{"compound": "hexagonal tantalum disilicide (10-10) deposited on α-CaF2(110)", "method": "r²SCAN+rVV10", "shortest nearest-neighbor distance across the interface [Å]": 2.22, "interfacial dipole shift [eV]": 1.97}
{"compound": "trigonal lanthanum oxide (0001) deposited on cubic barium oxide (100)", "method": "r²SCAN+rVV10", "work of separation W_sep [J/m²]": 0.541, "shortest nearest-neighbor distance across the interface [Å]": 2.24, "interfacial dipole shift [eV]": 1.12}
{"compound": "cubic vanadium dihydride (111) deposited on β-Li3Sb(111)", "method": "r²SCAN+rVV10", "remark": "this method failed a lab check: work of separation", "work of separation W_sep [J/m²]": 0.751}
{"compound": "rock-salt HgO", "space_group": "Fm-3m", "method": "r²SCAN+rVV10", "enthalpy of formation [eV per atom]": -0.32, "lab value": "HgO (montroydite, Pnma): formation enthalpy -21.71 kcal/mol (red form)"}
{"compound": "B3 beryllium telluride (100) on a cubic barium sulfide (100) substrate", "method": "r²SCAN+rVV10 with HSE06 band edges", "valence band offset of BeTe with respect to BaS [eV]": 0.889, "conduction band offset of BeTe with respect to BaS [eV]": 0.208}
{"compound": "film of hexagonal LaCu2(0001) on B1 magnesium oxide (100)", "method": "r²SCAN+rVV10 with HSE06 band edges", "remark": "this method failed a lab check: a barrier's change between two metals on one substrate", "n-type barrier height [eV]": 3.20, "p-type barrier height [eV]": 3.50}
{"compound": "film of hexagonal BaAg5(0001) on cubic sodium bromide (100)", "method": "r²SCAN+rVV10 with HSE06 band edges", "remark": "this method failed a lab check: a barrier's change between two metals on one substrate", "n-type barrier height [eV]": 1.70, "p-type barrier height [eV]": 3.64}
{"compound": "cubic copper(I) bromide (110) on a tetragonal cadmium silicon arsenide (110) substrate", "method": "r²SCAN+rVV10 with HSE06 band edges", "valence band offset of CuBr with respect to CdSiAs2 [eV]": -0.414, "conduction band offset of CuBr with respect to CdSiAs2 [eV]": 0.320}
{"compound": "Fm-3m CaSe(100) on R-3c GaBO3(10-11)", "method": "r²SCAN+rVV10 with HSE06 band edges", "valence band offset of CaSe with respect to GaBO3 [eV]": 3.27, "conduction band offset of CaSe with respect to GaBO3 [eV]": -0.189}
{"compound": "PtSeS on WS2", "method": "r²SCAN+rVV10 with HSE06 band edges", "conduction band offset of PtSeS with respect to WS2 [eV]": -0.771}
{"compound": "film of cubic MgAg(110) on orthorhombic AlGaN2(010) [wurtzite (10-10)], fit 3", "method": "r²SCAN+rVV10 with HSE06 band edges", "remark": "this method failed a lab check: a barrier's change between two metals on one substrate", "n-type barrier height [eV]": 2.24, "p-type barrier height [eV]": 2.15}
{"compound": "tetragonal CuMnAs(001) deposited on cubic strontium titanate (100)", "method": "r²SCAN+rVV10", "shortest nearest-neighbor distance across the interface [Å]": 1.99, "interfacial dipole shift [eV]": 0.203}
{"compound": "1L germanium selenide supported on rhenium(0001)", "method": "r²SCAN+rVV10 with HSE06 band edges", "remark": "the sheet didn't stay whole; this method failed a lab check: a barrier's change between two contacts, against spectra", "n-type barrier height [eV]": 0.901, "p-type barrier height [eV]": 0.969}
{"compound": "delta-WN", "space_group": "P-6m2", "method": "r2SCAN", "magnetization M [μ_B/atom]": 0.00}
{"compound": "titanium disilicide (021) (Cmcm) deposited on cubic SiGe(110)", "method": "r²SCAN+rVV10", "shortest nearest-neighbor distance across the interface [Å]": 2.30, "interfacial dipole shift [eV]": 0.246}
{"compound": "inverse perovskite Ca3SnO", "method": "PBEsol", "volumetric mass density [g/cc]": 3.89, "formation energy with respect to competing phases [meV/atom]": -68, "density of states at the Fermi level [per eV per atom]": 0.01}
{"compound": "cubic zinc aluminate (110) on a cubic zinc gallate (110) substrate", "method": "r²SCAN+rVV10 with HSE06 band edges", "valence band offset of ZnAl2O4 with respect to ZnGa2O4 [eV]": 0.130, "conduction band offset of ZnAl2O4 with respect to ZnGa2O4 [eV]": 1.75}
{"compound": "chromium(110) bonded to lanthanum scandate (001)", "method": "r²SCAN+rVV10", "interfacial spacing d [Å]": 1.47}
{"compound": "Fm-3m Ir(111) on Fm-3m VH2(110), fit 3", "method": "r²SCAN+rVV10", "work of separation W_sep [J/m²]": 4.00, "shortest nearest-neighbor distance across the interface [Å]": 1.95, "V_CPD [eV]": 1.64}
{"compound": "Pnma Ca2Sn(001) on Fd-3m Si(100)", "method": "r²SCAN+rVV10", "work of separation W_sep [J/m²]": 1.84, "shortest nearest-neighbor distance across the interface [Å]": 2.62, "interfacial dipole shift [eV]": -1.79}
{"compound": "tetragonal lead tetrafluoride (001) on a cubic cadmium sulfide (100) substrate", "method": "r²SCAN+rVV10 with HSE06 band edges", "valence band offset of PbF4 with respect to CdS [eV]": -3.31, "conduction band offset of PbF4 with respect to CdS [eV]": -1.66}
{"compound": "P21/m ZrTe3(001) on F-43m GaAs(100), fit 2", "method": "r²SCAN+rVV10", "shortest nearest-neighbor distance across the interface [Å]": 2.92, "interfacial dipole shift [eV]": 0.00926}
{"compound": "monoclinic magnesium tungstate (110) deposited on cubic zirconia(110)", "method": "r²SCAN+rVV10", "work of separation W_sep [J/m²]": 2.58, "shortest nearest-neighbor distance across the interface [Å]": 1.98, "interfacial dipole shift [eV]": 1.10}
{"compound": "cubic silver chloride (100) deposited on cubic calcium sulfide (100)", "method": "r²SCAN+rVV10", "work of separation W_sep [J/m²]": 1.19, "shortest nearest-neighbor distance across the interface [Å]": 2.55, "interfacial dipole shift [eV]": 1.02}
{"compound": "Im-3m W(100) on F-43m AlSb(100), fit 2", "method": "r²SCAN+rVV10", "remark": "this method failed a lab check: work of separation", "work of separation W_sep [J/m²]": 3.40}
{"compound": "cubic zinc aluminate (110) deposited on tetragonal Ga2AsP(100) [zincblende (110)]", "method": "r²SCAN+rVV10", "work of separation W_sep [J/m²]": 1.24, "shortest nearest-neighbor distance across the interface [Å]": 1.92, "interfacial dipole shift [eV]": -0.157}
{"compound": "zirconium disulfide/molybdenum diselenide van der Waals heterostructure", "method": "r²SCAN+rVV10", "interface binding energy [meV/Å^2]": 15.5, "vdW gap width [Å]": 3.44, "dipole-induced potential step at the interface [eV]": 0.0928}
{"compound": "F-43m ZnTe(111)B on P-3m1 SrMg2Bi2(0001), fit 2", "method": "r²SCAN+rVV10 with HSE06 band edges", "valence band offset of ZnTe with respect to SrMg2Bi2 [eV]": -0.802, "conduction band offset of ZnTe with respect to SrMg2Bi2 [eV]": 0.668}
{"compound": "film of body-centered cubic molybdenum(110) on monoclinic yttrium tantalate (010)", "method": "r²SCAN+rVV10 with HSE06 band edges", "remark": "this method failed a lab check: a barrier's change between two metals on one substrate", "n-type barrier height [eV]": 0.647, "p-type barrier height [eV]": 4.99}
{"compound": "rutile-type ruthenium dioxide (100) deposited on B2 NdHg(110)", "method": "r²SCAN+rVV10", "work of separation W_sep [J/m²]": 3.34, "shortest nearest-neighbor distance across the interface [Å]": 2.25, "V_CPD [eV]": 2.31}
{"compound": "Fm-3m Pt(100) on P-1 HfZrO4(101) [baddeleyite (-101)]", "method": "r²SCAN+rVV10", "remark": "this method failed a lab check: work of separation", "work of separation W_sep [J/m²]": 1.63}
{"compound": "wurtzite CdS", "method": "r²SCAN+rVV10", "magnetization M [μ_B/atom]": 0.00}